* K2W3O9(TeO3) (space group P2_1/c, #14): r2SCAN, harmonic r²SCAN average force constant of tellurium 474 N/m